We ran WC on Lu$_2$NiS$_4$ (space group No. 227) (remark: not the ground state) and found that its calculated band gap E$_g$ is 0.00 eV.